DFT results

* Ag<sub>2</sub>NiB<sub>2</sub>O<sub>6</sub> (C2/m): r²SCAN+U ΔH<sub>f</sub> -1.40 eV per atom
* Cu<sub>4</sub>O<sub>10</sub>Se<sub>3</sub> (P-1): DFT-r2SCAN hole eff. mass (4° from [01−1]) 18 m₀, hole eff. mass (3° from [111]) 38 m₀
* YCsGeI<sub>6</sub> (P312): r²SCAN+rVV10 m* of holes parallel to the (001) plane 10 m₀, m<sub>h</sub>* (∥ c) 32 m₀
* Zr<sub>3</sub>Ge (P4<sub>2</sub>/n): DFT-r2SCAN calculated band-gap energy 0.00 eV; vs observed: band gap = 0 eV (tP32 (Ti3P), a metal, no gap)
* potassium neodymium niobium oxide (KNd2NbO6) (C2/m, monoclinic): DFT-r2SCAN VB1–VB2 splitting 0.07 eV
* MoSb<sub>2</sub>O<sub>6</sub> (P-1): DFT-r2SCAN mean Bader effective charge Q<sub>B</sub> of Mo 2.84 e, mean Bader effective charge Q<sub>B</sub> of Sb 2.03 e, mean Bader effective charge Q<sub>B</sub> of O -1.15 e
* Li3Mn3Ti2O10 (P-1): r²SCAN+U shifted to the HSE06 gap photon energy at which the direct absorption coefficient reaches 1 μm⁻¹ 2.96 eV, calculated onset–gap separation (E<sub>onset</sub> − E<sub>gap</sub>) 0.07 eV, photon energy at which the direct absorption coefficient reaches 10 μm⁻¹ 3.34 eV, coefficient of direct absorption for 589 nm light 0.00 per μm, photovoltaic efficiency limit of a 0.5 μm film from direct optical transitions 4.9 %
* tetragonal perovskite calcium manganese oxide: r²SCAN+U shifted to the HSE06 gap static index of refraction (electronic only) 2.60, electronic part of the relative permittivity (ε<sub>el</sub>) 6.76, n(589 nm) 2.96, static electronic birefringence 0.109, refractive-index anisotropy at 589 nm 0.245, photon energy at which the direct absorption coefficient reaches 1 μm⁻¹ 2.47 eV
* Tl2Ag2HfTe4 (C2/m): r²SCAN shifted to the HSE06 gap + SOC static index of refraction (electronic only) 3.80, electronic part of the relative permittivity (ε<sub>el</sub>) 14.4, n(589 nm) 4.27, static electronic birefringence 0.572, refractive-index anisotropy at 589 nm 0.378, photon energy at which the direct absorption coefficient reaches 1 μm⁻¹ 0.59 eV
* Ba3BiO3Cl3 (Pnma): r²SCAN+rVV10 shifted to the HSE06 gap static index of refraction (electronic only) 1.84, electronic part of the relative permittivity (ε<sub>el</sub>) 3.40, n(589 nm) 1.88, static electronic birefringence 0.023, refractive-index anisotropy at 589 nm 0.025, Abbe's number 34
* InGeSe (R-3m): r²SCAN+rVV10 shifted to the HSE06 gap refractive index at 589 nm (E ⊥ c) 3.36, real part of the refractive index for E ∥ c at 589 nm 3.50
* Sn<sub>3</sub>Mg<sub>5</sub>Cs<sub>2</sub> (I4/mmm): DFT-r2SCAN mean Bader effective charge Q<sub>B</sub> of Cs 0.66 e, mean Bader effective charge Q<sub>B</sub> of Mg 1.42 e, mean Bader effective charge Q<sub>B</sub> of Sn -2.81 e
* CePbLiSe<sub>3</sub> (P2<sub>1</sub>/m): r²SCAN+rVV10 zz component of the Li electric-field-gradient tensor in its principal axis system 0.048 ×10²¹ V/m², EFG asymmetry parameter η at the Li site 0.69, unsigned quadrupole coupling constant (QCC) of Li 0.046 MHz, maximum lithium nuclear quadrupole resonance (NQR) frequency 0.025 MHz, zz component of the Pb electric-field-gradient tensor in its principal axis system -11.6 ×10²¹ V/m², EFG asymmetry parameter η at the Pb site 0.03
* LaNi2In (Pmma): DFT-r2SCAN compression modulus 82 GPa
* Na<sub>5</sub>SbS<sub>4</sub>Cl<sub>2</sub> (Amm2): r²SCAN+rVV10 VB1–VB2 splitting 0.22 eV
* CaGe(BO3)2 (R-3): DFT-r2SCAN shear modulus μ 75.2 GPa, modulus of elasticity 192 GPa, Poisson ratio 0.28, mass per unit volume 3.82 g cm⁻³, bulk modulus of elasticity 134 GPa, A^U 1.7
* AsTe<sub>3</sub> (Cmmm): r²SCAN+rVV10 (remark: metallic, and in good metals electrons carry most of the heat) B/G 4.53, speed of sound (longitudinal) 3.50 km s⁻¹, v<sub>t</sub> 1.45 km s⁻¹, average speed of sound 1.64 km s⁻¹, T<sub>Debye</sub> 160 K, theoretical minimum κ<sub>L</sub> 0.38 W/(m·K)
* Au<sub>2</sub>Zr (I4/mmm): DFT-r2SCAN mean Bader atomic volume of zirconium 13.5 Å^3, mean Bader atomic volume of gold 21.4 Å^3
* VYSb<sub>3</sub> (Pbcm): DFT-r2SCAN zz component of the Y electric-field-gradient tensor in its principal axis system 2.91 ×10²¹ V/m², EFG asymmetry parameter η at the Y site 0.68, zz component of the V electric-field-gradient tensor in its principal axis system -1.31 ×10²¹ V/m², EFG asymmetry parameter η at the V site 0.99, unsigned quadrupole coupling constant (QCC) of V 1.65 MHz, maximum vanadium nuclear quadrupole resonance (NQR) frequency 0.317 MHz
* C<sub>9</sub>H<sub>21</sub>Bi (Pc): r²SCAN+rVV10 H 1s PDOS per atom integrated over occupied states 0.7, band center ε_1s − E<sub>VBM</sub> of occupied H states -4.87 eV
* FrSeO<sub>2</sub>Cl (P2<sub>1</sub>/m): r²SCAN+rVV10 hole eff. mass (a direction) 0.41 m₀, m<sub>h</sub>* (⊥ ab plane) 13 m₀, b-axis hole mass m<sub>h</sub>,b 18 m₀
* C<sub>14</sub>H<sub>6</sub>CoKN<sub>2</sub>O<sub>8</sub> (I4<sub>1</sub>/a): r²SCAN+rVV10 slope of E<sub>g</sub> versus pressure 5.2 meV/GPa, calculated dE_g/d ln V -0.12 eV, calculated direct-gap volume deformation potential a<sub>V</sub> -0.12 eV, bulk modulus of elasticity 23.2 GPa
* Y2Pd4GaAl3 (P-4m2): DFT-r2SCAN zz component of the Y electric-field-gradient tensor in its principal axis system 3.22 ×10²¹ V/m², EFG asymmetry parameter η at the Y site 0.30, zz component of the Ga electric-field-gradient tensor in its principal axis system -1.11 ×10²¹ V/m², EFG asymmetry parameter η at the Ga site 0.00, unsigned quadrupole coupling constant (QCC) of Ga 4.61 MHz, maximum gallium nuclear quadrupole resonance (NQR) frequency 2.30 MHz
* IrTi<sub>3</sub>N (Pm-3m): DFT-r2SCAN calculated band gap with SOC 0.00 eV